First-principles data

Task: estimate the HSE06 on r²SCAN+rVV10 geometries result for a free-standing (101) slab of polar orthorhombic (Pca21) Hf0.5Zr0.5O2 with 6 cation layers (P_s along c, interleaved Hf and Zr atomic layers, nothing adsorbed) (remark: not checked against measurements; it may have no barrier to the lower form; only metastable).
Answer: vacuum level offset ΔE_vac (positive polar face minus negative polar face) -0.98 eV